formula & symmetry & case & functional & remark & result \\
\hline
1T-titanium(IV) selenide & P$\bar{3}$m1, trigonal & - & TM & - & DOS near E$_{F}$ (about ±0.2 eV) 0.275 states/eV per atom; mean Fermi velocity ⟨v$_{F}$⟩ 3.393 10⁵ m/s \\
Hf$_{2}$S$_{5}$TeV & P3m1, trigonal & - & r2SCAN & - & DOS near E$_{F}$ (about ±0.2 eV) 0.334 states/eV per atom; spin polarization near the Fermi level 79.20 %; largest local spin magnetic moment μ$_{spin}$ 1.423 Bohr magnetons \\
CoLiNi$_{2}$ & P4/mmm, tetragonal & on the lattice of CoNi2Zn & PBEsol+SOC & - & DOS near E$_{F}$ (about ±0.2 eV) 0.795 states/eV per atom; largest local spin magnetic moment μ$_{spin}$ 1.636 Bohr magnetons; largest single-atom μ$_{orb}$ (magnitude) 0.075 Bohr magnetons \\
Ir$_{6}$MnTi & P$\bar{6}$m2, hexagonal & - & LDA & - & DOS near E$_{F}$ (about ±0.2 eV) 0.762 states/eV per atom; spin polarization near the Fermi level 29.49 %; largest local spin magnetic moment μ$_{spin}$ 1.314 Bohr magnetons \\
BaSrMnZn2As2O2 & I4mm & +1% biaxial strain in the (001) plane & r2SCAN & - & DOS near E$_{F}$ (about ±0.2 eV) 0.056 states/eV per atom; spin polarization near the Fermi level 42.05 %; largest local spin magnetic moment μ$_{spin}$ 4.356 Bohr magnetons; energy relative to the unstrained structure 2.080 meV per atom; average in-plane normal stress (+ tensile, − compressive) 1.800 GPa \\
FeRh2In3 & P4/mmm & - & r2SCAN+SOC & not the ground state & DOS near E$_{F}$ (about ±0.2 eV) 0.489 states/eV per atom; largest local spin magnetic moment μ$_{spin}$ 2.661 Bohr magnetons; largest single-atom μ$_{orb}$ (magnitude) 0.065 Bohr magnetons \\
AsPdRu & F$\bar{4}$3m, cubic & - & r2SCAN & - & DOS near E$_{F}$ (about ±0.2 eV) 0.443 states/eV per atom; mean Fermi velocity ⟨v$_{F}$⟩ 6.528 10⁵ m/s \\
AgAu$_{2}$In$_{2}$Pt & R3m, rhombohedral & at 1.5 GPa & PBEsol & - & DOS near E$_{F}$ (about ±0.2 eV) 0.389 states/eV per atom \\